Task: estimate the r2SCAN+rVV10 result for a surface Al atom (bonded to 3 O, and to Cl of the adsorbate; 0.7 Å above the adsorbate-free surface's top heavy atom) beside intact adsorbed MoOCl4 on bare α-Al2O3(0001) (coverage 0.73 per nm²) (remark: partly dissociated, with a bond stretched by over 18%; a bond of the surface opens).
Answer: shortest Al–O bond length 1.70 angstrom, Al-O bond length (max) 1.90 angstrom and Al–Cl(ads) bond length 2.19 angstrom